Simulation summary

With PBEsol, we obtain for the FeCo₄Ge(110) surface [C2/m, no. 12] (12.6 Å thick) a density of electronic states g(E) within roughly 0.2 eV on either side of the Fermi level of 1.100 states/eV per atom, a spin polarisation near the Fermi level of -56.07 % and a largest local spin magnetic moment μ_spin of 2.398 μB.